Calculated properties

| Crystal | Symmetry | System | Theory | E_form [eV atom⁻¹] | experimental value |
|---|---|---|---|---|---|
| Ca2 Ga2 Mg1 | P4/mbm, no. 127 | - | r2SCAN | -0.40 | - |
| H8 Hf5 Sn3 | P4/mmm, no. 123 | - | r2SCAN | -0.41 | - |
| Co1 La1 Ru3 Y1 | P-3m1, no. 164 | no spin | PBE | -0.16 | - |
| Cu2 La2 Pb1 | P4/mbm, no. 127 | - | r2SCAN | -0.40 | - |
| Bi1 Ge1 Hf3 V1 | P4/nmm, no. 129 | - | r2SCAN+rVV10 | -0.37 | - |
| F2 K2 Na1 O6 Tl1 V2 | P-3m1, no. 164 | - | r2SCAN | -2.50 | - |
| Cs1 Nb2 S4 | Pmm2, no. 25 | - | r2SCAN | -1.46 | - |
| In1 Ir1 La1 | Pnma, no. 62 | - | r2SCAN | -0.78 | - |
| Cd1 Hf1 O4 Rb2 | P2/m, no. 10 | - | r2SCAN | -2.27 | - |
| cubic zirconium monocarbide | - | - | r2SCAN+rVV10 | -1.03 | formation enthalpy = -197 kJ/mol, or -1.02 eV/atom (cubic) |
| cubic perovskite RbSrCl3 | - | - | r2SCAN+rVV10 | -2.60 | - |
| I2 Mg3 Te2 | P-4m2, no. 115 | - | r2SCAN+rVV10 | -1.08 | - |